DFT (PBE) run on Cu2AgTi [Fm-3m] finished: bulk modulus K = 127 GPa
MACE-MPA-0+D3(BJ) (machine-learned potential) run on Ga2In2AsSb3 [R3m] finished: bulk modulus K = 51 GPa